First-principles data

At the PBEsol level, Co4Ti3Mn (Im-3m) shows an elastic constant C44 of 92.17 GPa, a largest single-site spin moment (m_max) of 3.020 Bohr magnetons, a Poisson's ratio from the Hill-averaged bulk and shear moduli of 0.322, a longitudinal acoustic velocity (polycrystalline average) of 6.313 km/s, a polycrystalline shear wave velocity of 3.233 km/s and an elastic-constant Debye temperature T_D of 467.6 K.

At the PET-OMAD-S (machine-learned potential) level, TaTi2AlB8 (P6/mmm) shows an elastic constant C44 of 92.42 GPa, a Poisson's ratio from the Hill-averaged bulk and shear moduli of 0.224, a longitudinal acoustic velocity (polycrystalline average) of 8.476 km/s, a polycrystalline shear wave velocity of 5.054 km/s and an elastic-constant Debye temperature T_D of 814.7 K.

At the PET-OMat-S (machine-learned potential) level, PtCuAl2 (I4/mmm) (remark: doubtful: it relaxed to a cell whose proportions differ from the given one's by over 8%) shows an elastic constant C44 of 73.46 GPa, a Poisson's ratio from the Hill-averaged bulk and shear moduli of 0.385, a longitudinal acoustic velocity (polycrystalline average) of 4.750 km/s, a polycrystalline shear wave velocity of 2.058 km/s and an elastic-constant Debye temperature T_D of 287.2 K.

According to PET-OMAD-S (machine-learned potential), CuAl3As2Se2 (P-4m2) has an elastic constant C44 of 40.86 GPa, a Poisson's ratio from the Hill-averaged bulk and shear moduli of 0.306, a longitudinal acoustic velocity (polycrystalline average) of 5.065 km/s, a polycrystalline shear wave velocity of 2.676 km/s and an elastic-constant Debye temperature T_D of 317.7 K.